Calculated properties

Calculations on D019 SnFe3 (space group P6_3/mmc) with phonons alone in PBEsol, with the spins held in order, at 300 K yield a phonon-limited resistivity at 300 K of 21.10 μΩ cm and a phonon-limited mean free path of electrons at 300 K of 7.6 nm.